DFT results

Calculations on an O atom (bonded to 1 Al at 1.81 Å, 1 Ga at 1.92 Å and 2 Zn at 1.96 to 2.26 Å; 2.8 Å from the defect's centre; 0.3 Å into the amorphous Al2O3 from the interface) at an O vacancy with added N (charge -1; 0.9 Å into the amorphous InGaZn4O7 from the interface) in a stack of amorphous Al2O3 on amorphous InGaZn4O7 with PBEsol ΔSCF on HSE06 geometries (remark: atoms' shifts narrowly missed their lab check; one small model of the interface) yield a core-level shift (CLS) of O 1s from its mean binding energy inside the pristine (defect-free) amorphous Al2O3 of -0.48 eV, an initial-state term of the O 1s XPS chemical shift, measured from the mean peak position within the amorphous Al2O3 layer of the model without the defect of 0.25 eV and a total minus initial-state O 1s BE shift, both measured from the mean line inside the amorphous Al2O3 with the defect absent of -0.73 eV.
With HSE06 ΔSCF on r2SCAN+rVV10 geometries, we obtain for an O atom (in C4H9O; bonded to C, and to Ti of the surface; accepting an H bond from O) of the adsorbed product of the step OH* + tBuOH → OtBu* + H2O on anatase TiO2(001) hydroxylated to 4.7 terminal OH groups/nm² (coverage 0.78 × 10¹⁴ cm⁻²) (remark: not checked against measurements; the real surface's full reconstruction is left out; the product may have lower forms) a core-level O 1s binding-energy shift (relative to O bonded to H and C in gaseous tBuOH) of -1.71 eV.
Calculations on a surface O atom (bonded to 2 H and 2 La; donating an H bond to F, donating an H bond to O; 0.2 Å above the adsorbate-free surface's top heavy atom) beside intact adsorbed MoF6 on (0001) face of hexagonal-phase La2O3 after hydroxylation, with OH at an areal density of 10.0 nm⁻² (coverage 0.83 × 10¹⁴ cm⁻²) with PBEsol ΔSCF on r2SCAN+rVV10 geometries (remark: its lab check passed, but had no case like this; one of several forms of this termination; the surface is metastable, as it has a lower form; the substrate's O line converged slowly; a bond of the surface opens; a little less sure, as it converged slowly) yield an O 1s binding energy shift relative to the substrate peak of 3.98 eV.
Calculations on an O atom (neighbours Ga at 1.85 Å (which has 4 O), Ga at 1.88 Å (4 O), Ga at 1.97 Å (4 O); 2.48 Å from the defect) at an O vacancy (charge +2; the missing O was bonded to 4 Ga; nearest metals Ga at 2.1 Å, Ga at 2.3 Å, Ga at 2.4 Å, Ga at 2.7 Å and Ga at 3.1 Å) in amorphous oxide of In and Ga in the atomic ratio 1:5 with r2SCAN ΔSCF (remark: not checked against measurements; a learned potential made the glass; includes a lasting rearrangement of the glass; without the cell's charged background, about 0.2 eV higher per unit of positive charge) yield an O 1s chemical shift in binding energy, referenced to the average of all O sites in the defect-free film of 0.80 eV.